Computed values

formula & case & functional & remark & tin-119 hyperfine tensor eigenvalue with the smallest absolute value [MHz] & principal ¹¹⁹Sn hyperfine coupling constant of intermediate magnitude [MHz] & principal ¹¹⁹Sn hyperfine coupling constant of largest magnitude [MHz] \\
\hline
tetragonal rutile tin dioxide & vacant O site, charge +1, spin 1/2, about C2v symmetry, nucleus: Sn with 6 O at 2.06 to 2.08 Å, 3.76 Å from the atom with the most spin, mean of 2 alike & HSE06 hybrid DFT & the isotropic part lacks core polarization & -168 & -169 & -171 \\